Calculated properties

Formula	Space group	System	Method	Remark	Result
isolated Ar⁰–Y⁰ atom pair	-	lowest electronic state found, head-on collision, by centre-of-mass energy	scalar-relativistic CCSD(T)	not checked against measurements	distance of closest approach r_0 at E = 1 eV 2.415 angstrom; distance of closest approach r_0 at E = 3 eV 2.085 angstrom; distance of closest approach r_0 at E = 10 eV 1.742 angstrom; distance of closest approach r_0 at E = 30 eV 1.425 angstrom; distance of closest approach r_0 at E = 100 eV 1.086 angstrom; distance of closest approach r_0 at E = 300 eV 0.811 angstrom
acid hydrolysis of the Si–N bond in the silicon nitride cluster model Si(NH2)3-N(SiH3)2 by H3O⁺ in aqueous solution	-	3 further explicit waters, etchant at 1 mol/L, associative path	ωB97M-V/SMD//B3LYP-D4	this method missed its lab check	ΔG of the reactant complex vs. separated reactants (25 °C) -17.7 kJ mol⁻¹; G_rel of the 1st TS (forming Si–O bond, 25 °C, zero at separated reactants) -2.9 kJ mol⁻¹; ΔG for forming the first intermediate, an adduct, from the separate reactants at 25 °C -19.2 kJ mol⁻¹; ΔG(TS2, 3 H transfers) vs. separated reactants at 25 °C 8.0 kJ mol⁻¹; free energy of intermediate 2 (an adduct) with respect to the isolated reactants at 25 °C -74.3 kJ mol⁻¹; ΔG(separated reactants → TS3, 25 °C) for Si–O formation coupled with 2 H transfers -5.4 kJ mol⁻¹
ordered Hf0.5Zr0.5O2	Pc	diffusion of interstitial zinc, an ordered alloy, path: the lowest for long-range travel along one line, charge 0	r2SCAN	not checked against measurements	E_mig 1.69 eV
diffusion of subsurface O toward the Ni/Si-terminated NiSi(111) surface	-	axes b < a < c, 1.3 O atoms/nm², from its most stable site up to 2.15 Å deep to that on the surface	rev-vdW-DF2	not checked against measurements; a host atom moved far off its site; metastable, as a structure with a displaced host atom lies over 1 eV lower; rough, as the saddle is mainly a motion of other atoms; the saddle leads to a state with a displaced host atom	zero-point vibrational energy (ZPVE) correction to the barrier height -0.02 eV; pre-exponential factor at 300 °C 7.5e+12 s⁻¹
bare (0001) surface of α-Al2O3	-	surface O atom (bonded to 3 Al, and to Si of the adsorbate; 0.1 Å below the adsorbate-free surface's top heavy atom) beside reacted SiH2Cl2 (split into SiH2 (on O) and 2 × Cl (on Al)), coverage 0.73 per nm²	r2SCAN ΔSCF on r2SCAN+rVV10 geometries	its lab check passed, but had no case like this; other products may be lower	O 1s binding energy (referenced to the vacuum level of the adsorbate-free surface, calibrated to one measured line) 536.72 eV; O 1s core-level shift with respect to the substrate line 1.38 eV; O 1s initial-state shift vs. the substrate line 1.25 eV; final-state component of the O 1s CLS (referenced to the substrate line) 0.13 eV
4H-SiC(000-1) with single-bilayer steps and hydrogen passivation everywhere but the reaction site	-	reaction SiH2(g) → SiH2* (addition to dangling bonds; the Si atom bridges the two sites) at two neighbouring atoms of a step's edge (bare Si and bare Si), 2.62 nm² cell	HSE06-D3(BJ)//r2SCAN+rVV10	not checked against measurements; a structure isn't fully relaxed; its electronic state is in doubt	E(product) − E(separated reactants) -4.54 eV
amorphous HfO2 with 6.7×10¹⁴ OH/cm²	-	reaction OH* + CF3C2H4SH → C3H4F3S* + H2O, 1.19 nm² cell, gas at 10 Pa	transition-state theory on optB88-vdW//r2SCAN+rVV10	r2SCAN+rVV10 missed its lab check on sticking probabilities; one patch of a glass that a learned potential made; the product can fall back, so it assumes a further step that takes 1 s; with estimated vibrations	log10(r_net / s⁻¹) per site at 150 °C, competing reactions neglected -3.7; log10(r_net / s⁻¹) per site at 250 °C, competing reactions neglected -3.5; log10(r_net / s⁻¹) per site at 350 °C, competing reactions neglected -2.5; log10(r_net / s⁻¹) per site at 450 °C, competing reactions neglected -1.8
vapor-phase ligand metathesis of ZrF4 with Si2H6 giving ZrHF3 and SiH3SiH2F	-	-	CCSD(T)//ωB97X-D3(BJ)	not checked against measurements; the saddle lies below the separated products; its basis overbinds saddles with such heavy atoms, so the barrier is probably too low	enthalpy of the singlet transition state relative to the separated reactants at 298 K 91.4 kJ mol⁻¹